Simulation summary

intermetallic Ba3Pt4Sn4 in I-42m, No. 121, Ca_Ba center, 1 out of 9 by HISS → D(E) averaged from about 0.4 eV below to about 0.4 eV above EF 0.495 states/eV per atom
barium niobium rhodium oxide (BaNbRhO6) in P312, No. 149, (11-20) facet, 10.5 Å thick film by r²SCAN → mean nearest-neighbour distance 1.952 Å, distance between the top and bottom atomic planes of the slab 10.39 Å, shortest nearest-neighbor distance 1.700 Å
Rb2TeCl6 in I4/m, (101) surface, 5.9 Å film by mBEEF → electron affinity (EA) 3.51 eV
Y4SiSbTe2 in P2/m, neutral Te vacancy (site 1 of 2), 32-atom cell, from the pure elements by PET-OMAD-S (machine-learned potential) → formation enthalpy 3.91 eV
BrCs2N3 in P4/mbm, No. 127, V_Br^× center, 24-atom host supercell by r²SCAN → total magnetic moment per cell 1 Bohr magnetons, highest spin magnetic moment among all atomic sites 0.015 Bohr magnetons
intermetallic MgScZnIn (1 1 0) surface in F-43m, No. 216, 16.8 Å thick film by HSE06 → calculated bandgap 0.00 eV
titanium tantalum germanide (Ti2TaGe) in P4/mmm, No. 123, (1 1 0) facet, 4.7 Å thick film by HSE06 → D(E) averaged from about 0.2 eV below to about 0.2 eV above EF 0.601 states/eV per atom
GeS2 in P42/nmc, No. 137, Ta_Ge center, 1 out of 8 by mBJ (remark: doubtful) → total magnetic moment per cell 0.111 Bohr magnetons, highest spin magnetic moment among all atomic sites 0.062 Bohr magnetons
TiMn3Co4 in Im-3m by r²SCAN (remark: doubtful) → ΔEf -0.31 eV/atom
CdPb4S4Te in Immm, No. 71 by MACE-MPA-0 (machine-learned potential) → mean atomic volume 27.5 Å^3/atom
AsMnSe4, V_Mn^× center in a sheet, 36-atom cell, μi = μi(pure element) by r²SCAN+rVV10 (remark: doubtful: it includes the strain energy of another functional's geometry) → formation enthalpy 4.91 eV
intermetallic Ti5Ru4Cu (1 0 1) surface in P4/m, No. 83, 11.1 Å thick film by HISS (remark: doubtful: it includes the strain energy of another functional's geometry) → γ_surf 3.02 J/m2